{"compound": "BaCa", "space_group": "Pmma", "method": "DFT-r2SCAN", "volume [Å³ per atom]": 54.5}